Calculated properties

* CH3OH adsorbed on Rh(111) precovered with 9.9 F per nm², 1.01 nm² cell: rev-vdW-DF2 shortest bond from adsorbate O to surface Rh 2.09 Å, longest C-H bond length within the adsorbate 1.10 Å, C-O bond length within the adsorbate 1.45 Å, O-H bond length within the adsorbate 1.01 Å